dissociation of Rh(Me-amd)(CO)2* into Rh(CO)2* and Me-amd* on Rh(111), Me-amd: N,N'-dimethylacetamidinate
functional: rev-vdW-DF2
remark: this method missed its lab check; a ligand is bound by another atom than usual
forward activation barrier from the adsorbed reactant: 0.27 eV

reaction Ir(hfac)(CO)2* → Ir(CO)2* + hfac* on Ir(111) precovered with 5.0 O per nm², 1.61 nm² cell, hfac: hexafluoroacetylacetonate
functional: rev-vdW-DF2
remark: this method missed its lab check on clean surfaces' barriers; the barrier may be far too high, as the path may not begin at the reactant's lowest pose; DFT didn't follow the whole path
forward activation barrier from the adsorbed reactant: 1.43 eV
energy of the activated complex relative to the reactant in the gas phase: -0.96 eV